{"formula": "YPd2Cu3", "sg": "P6/mmm", "xc": "r²SCAN", "CIE 1976 lightness": 80, "color coordinate a*": 3, "CIELAB b*": 3, "chroma C*": 4}
{"formula": "La2CuGa10", "sg": "I4/mmm", "xc": "r²SCAN", "CIE 1976 lightness": 84, "color coordinate a*": 1, "CIELAB b*": 0.00, "chroma C*": 1}
{"formula": "LaRh2Bi2", "sg": "P2_1/m", "xc": "r²SCAN", "CIE 1976 lightness": 73, "color coordinate a*": 1, "CIELAB b*": 4, "chroma C*": 4}
{"formula": "Y4ZnN2S", "sg": "P-6m2", "xc": "r²SCAN", "CIE 1976 lightness": 60, "color coordinate a*": 0.00, "CIELAB b*": 3, "chroma C*": 3}
{"formula": "La3Rh3Bi4", "sg": "I-43d", "xc": "r2SCAN+rVV10", "CIE 1976 lightness": 70, "color coordinate a*": -2, "CIELAB b*": -3, "chroma C*": 3}
{"formula": "Eu2In", "sg": "Pnma", "xc": "r²SCAN", "CIE 1976 lightness": 75, "color coordinate a*": 0.00, "CIELAB b*": 4, "chroma C*": 4}
{"formula": "Au2Zn2Bi", "sg": "I4/mmm", "xc": "r²SCAN", "CIE 1976 lightness": 87, "color coordinate a*": 1, "CIELAB b*": 0.00, "chroma C*": 1}
{"formula": "SrLa2Rh", "sg": "P6_3/mmc", "xc": "r²SCAN", "CIE 1976 lightness": 72, "color coordinate a*": 4, "CIELAB b*": 2, "chroma C*": 5}
{"formula": "ScGa6Al", "sg": "P4/mmm", "xc": "r²SCAN", "CIE 1976 lightness": 92, "color coordinate a*": 0.00, "CIELAB b*": 1, "chroma C*": 1}
{"formula": "Pd2CuAg6", "sg": "C2/m", "xc": "r²SCAN", "CIE 1976 lightness": 83, "color coordinate a*": 1, "CIELAB b*": 6, "chroma C*": 6}
{"formula": "Sc5Rh4Pd", "sg": "P4/mmm", "xc": "r²SCAN", "CIE 1976 lightness": 73, "color coordinate a*": 7, "CIELAB b*": 21, "chroma C*": 23}
{"formula": "Y6PdAs2Se3", "sg": "C2/m", "xc": "r²SCAN", "CIE 1976 lightness": 55, "color coordinate a*": -3, "CIELAB b*": -5, "chroma C*": 6}
{"formula": "SrIrAl3", "sg": "Imma", "xc": "r²SCAN", "CIE 1976 lightness": 74, "color coordinate a*": 2, "CIELAB b*": -1, "chroma C*": 2}
{"formula": "Mg4Pd2Au3", "sg": "C2/m", "xc": "r²SCAN", "CIE 1976 lightness": 87, "color coordinate a*": 3, "CIELAB b*": 17, "chroma C*": 17}
{"formula": "Sr2CaMg3", "sg": "P4/mmm", "xc": "r²SCAN", "CIE 1976 lightness": 82, "color coordinate a*": -6, "CIELAB b*": 2, "chroma C*": 7}
{"formula": "PdPt2B2", "sg": "Cc", "xc": "r²SCAN", "CIE 1976 lightness": 76, "color coordinate a*": -2, "CIELAB b*": 2, "chroma C*": 3}
{"formula": "La2RhZn", "sg": "P2/m", "xc": "r²SCAN", "CIE 1976 lightness": 79, "color coordinate a*": -3, "CIELAB b*": 3, "chroma C*": 4}
{"formula": "NiBiSb", "sg": "Pmn2_1", "xc": "r²SCAN", "CIE 1976 lightness": 84, "color coordinate a*": -1, "CIELAB b*": 0.00, "chroma C*": 1}
{"formula": "Ti6MnAs2", "sg": "P-62m", "xc": "r²SCAN", "CIE 1976 lightness": 78, "color coordinate a*": 3, "CIELAB b*": 4, "chroma C*": 5}
{"formula": "SrAl2SnSi", "sg": "P3m1", "xc": "r²SCAN", "CIE 1976 lightness": 74, "color coordinate a*": 2, "CIELAB b*": -7, "chroma C*": 7}
{"formula": "MgRuGe", "sg": "P4/nmm", "xc": "r²SCAN", "CIE 1976 lightness": 77, "color coordinate a*": 1, "CIELAB b*": 10, "chroma C*": 10}
{"formula": "WPd2Cu", "sg": "P4/mmm", "xc": "r²SCAN", "CIE 1976 lightness": 82, "color coordinate a*": -1, "CIELAB b*": 2, "chroma C*": 3}
{"formula": "LaY3", "sg": "P-6m2", "xc": "r²SCAN", "CIE 1976 lightness": 82, "color coordinate a*": -1, "CIELAB b*": 1, "chroma C*": 1}
{"formula": "Sc6Pt5Zn", "sg": "Immm", "xc": "r²SCAN", "CIE 1976 lightness": 73, "color coordinate a*": 7, "CIELAB b*": 25, "chroma C*": 26}